monoclinic Mo3ReS6Se2 [Cm], [100]–[010] shear strain: +4.5%
functional: optB88-vdW
computed bandgap energy: 0.00 eV

monoclinic Mg2HgZnS4 [Cm]
functional: LDA
computed minimum direct band gap: 1.162 eV

rhombohedral CdCuO2 [R3m], +0.5% [0001] uniaxial strain
functional: optB86b-vdW
density of electronic states g(E) within roughly 0.2 eV on either side of the Fermi level: 0.791 states/eV per atom
mean Fermi velocity ⟨vF⟩: 1.948 10⁵ m/s
largest local spin magnetic moment μ_spin: 0.000 μ_B
strain energy Es: 0.054 meV atom⁻¹
σ_uniaxial (tensile > 0): 0.480 GPa

orthorhombic Ta3NbC4 [Pmmm]
functional: PBE
volume: 11.2 Å³ per atom

Pb4SeSTe2 [P4/mmm]
functional: PET-OMAD-S (machine-learned potential)
volume: 30.6 Å³ per atom

tetragonal WRu [P4/mmm]
functional: r2SCAN
volume: 14.7 Å³ per atom

cubic Mg2ZrO4 [Fd-3m]
functional: LDA
volume: 11.1 Å³ per atom

tetragonal Sc2ZnPb [P4/mmm]
functional: SevenNet-l3i5 (machine-learned potential)
volume: 21.6 Å³ per atom

cubic EuZn3 [Fm-3m]
functional: PET-OMat-S (machine-learned potential)
vL (polycrystal): 2.849 km s⁻¹
S-wave velocity of the polycrystalline material: 1.087 km s⁻¹
Debye temperature from elastic wave velocities: 136.1 K

B1 InN, fixed ScN cell
functional: LDA
G_VRH: 157.3 GPa
Young's modulus E in the Hill approximation: 408.3 GPa
elastic constant C11: 581.3 GPa
elastic constant C12: 213.4 GPa
elastic constant C44: 141.7 GPa

trigonal Mo2S3Te [P3m1], -0.5% [11-20] uniaxial strain
functional: LDA
volume: 18.6 Å³ per atom

trigonal ScAl3O6 [P-3m1], -3% equibiaxial strain in (0001), other strain components zero
functional: GW (G0W0 from PBE)
computed minimum direct band gap: 7.226 eV

orthorhombic RbNb2O5 [Cmmm], ε_biax = -1.5% in the (001) plane
functional: PET-MAD-S 1.6 (machine-learned potential)
volume: 12.5 Å³ per atom

MgBr2, sheet
functional: PBEsol
conduction band minimum below the vacuum level: 2.52 eV

rhombohedral TaRu11 [R32]
functional: PBE
volume: 14.1 Å³ per atom

trigonal CdS [P3121]
functional: PBEsol
density ρ: 5.488 g/cm^3
average nearest-neighbor distance: 2.540 Å
cell length a: 4.010 Å
lattice parameter c: 9.418 Å
shortest interatomic distance involving Cd: 2.540 Å
measured: CdS (wurtzite, zincblende): density = 4.82 g/cm³ (300 K)

tetragonal La2SbF2Cl [P4mm]
functional: r2SCAN
me*: 0.25 m_0

Ge5Se2Te3 [R-3m], at 1 GPa
functional: PBEsol
volume: 23.6 Å³ per atom

RhCu [P3m1]
functional: MACE-MPA-0 (machine-learned potential)
heat of formation: 0.05 eV atom⁻¹

orthorhombic KBiHf2O6 [Amm2], +4.5% equibiaxial strain in (001), other strain components zero
functional: PBE
average nearest-neighbor distance: 2.174 Å
shortest center-to-vertex distance in the K coordination polyhedron: 2.932 Å
longest K bond length in the first coordination shell: 3.695 Å

orthorhombic HfTi3Si4 [Pmma]
functional: LDA
density of electronic states g(E) within roughly 0.4 eV on either side of the Fermi level: 0.562 states/eV per atom

MgCO3 [R-3c], on the lattice of MgSiO3
functional: PBEsol
Debye temperature from elastic wave velocities: 816.2 K
measured: unstrained MgCO3 (R-3c): Debye temperature = 746.8 K (single crystal, 298 K, from elastic constants, Hill average from single-crystal elastic constants, ultrasonic pulse)

orthorhombic HfTaTi2O8 [Cmmm]
functional: TPSS
computed bandgap energy: 0.00 eV

orthorhombic HfZr2NbN4 [Cmmm], +2.25% equibiaxial strain in (001), other strain components zero
functional: PBEsol
computed bandgap energy: 0.00 eV